Computed values

α-cristobalite SiO2(101) with 4.9 single silanols per nm², band of the skeletal bend at C bonded to three C and Ru (mixed with the C-C stretch of CH3 bonded to C; the highest in wavenumber of 4 such; one mode per cell) at the reacting site after the step O-H* + Ru(EtCp)(dmpd) → O-Ru(dmpd)* + EtCpH (dmpd = 2,4-dimethylpentadienyl), 1.6 nm² cell by GGA-PBEsol (remark: not checked against measurements; the product may have lower forms) → surface-normal component of the infrared intensity per cell 4.6 km/mol
bare beta-Si3N4 (0001), band of the symmetric N-C stretch of CH3 bonded to N (mixed with the rock of CH3 bonded to N; Si-N stretch of N bonded to two C and Si; one mode per cell) at the reacting site after the step SiMe3(NMe2) → SiMe3* + NMe2*, 1.5 nm² cell by GGA-PBEsol (remark: not checked against measurements; the product may have lower forms; rough, from few k-points) → integrated IR absorption intensity per cell, summed over both in-plane polarisations 56 km/mol